First-principles data

Q: What does r²SCAN give for TiSnS4 in Imma (+2% uniaxial strain along [100])?
A: The computed band gap is 0.31 eV.